Calculated properties

With DFT-PBEsol, we obtain for Ti2SiC [P63/mmc] a resistivity ρ at 300 K of 13.9 micro-ohm cm.
Calculations on NaLi2ScP2 [P-3m1] with DFT-PBEsol yield a volume per atom of 16.4 Å^3/atom.
Calculations on MgCdZnSe3 [P63mc] with r2SCAN+rVV10 yield an electron band mass of 0.14 m_e.
With PBEsol+DMFT, we obtain for ZnMnSn [P4/nmm] (on the lattice of MgMnSn) a max. long-lived d moment (PM state) of 3.550 μ_B and an instantaneous d-shell moment (maximum over sites) of 3.682 μ_B.
With HSE06+D3, we obtain for IrSF [P3m1] (at 2 GPa) (remark: without LO-TO splitting) a highest phonon wavenumber at q = 0 (without LO–TO splitting) of 477 cm⁻¹.
Calculations on TiCu2Ga [Fm-3m] with DFT-r2SCAN yield a formation energy from the elements of -0.27 eV/atom.
With PET-OMat-S (machine-learned potential), we obtain for RbKHgP [P63mc] (on the lattice of RbKNaP) a lowest ω_opt(Γ) (< 0 if imaginary) of 19.94 cm⁻¹.
With DFT-PBEsol, we obtain for Mg3GaN3 [P4/mmm] a C33 of 250.9 GPa, a C44 of 34.11 GPa, a Poisson's ratio (Voigt–Reuss–Hill average) of 0.291, an aggregate compressional wave velocity V_P of 6.825 km s⁻¹, a speed of sound (shear waves, polycrystal) of 3.702 km s⁻¹ and a Debye temperature Θ_D from the average sound velocity of 539.5 K.
With DFT-PBEsol, we obtain for B3Al4P3As4 [R3m] a bulk modulus B_0 of 94 GPa.
With DD-r2SCANH, we obtain for ZrSnPtS6 [P3m1] (+2.25% shear strain between [1-100] and [0001]) a theoretical electronic band gap of 1.38 eV.
Calculations on Sc2Te3 [C2/c] with WC (remark: doubtful: it includes the strain energy of another functional's geometry) yield a formation energy from the elements of -1.19 eV/atom.
Calculations on AuGeAs2 [C2/m] with DFT-HSE06 yield a lowest ω_opt(Γ) (< 0 if imaginary) of -38.51 cm⁻¹.